Ag16Cu8PtP7Se32 (P1) by r2SCAN -> modulus of elasticity in shear 13 GPa, modulus of elasticity 36 GPa